Within hybrid DFT (HSE06), the N-F pair (N(O)–F(i)) in monoclinic hafnium oxide (remark: N_O–F_i(+4) can rearrange into a lower defect; the host may rearrange around N_O–F_i(+4); N_O–F_i can rearrange into a lower defect) is found to have a spin magnetic moment in the +4 charge state of 0 Bohr magnetons.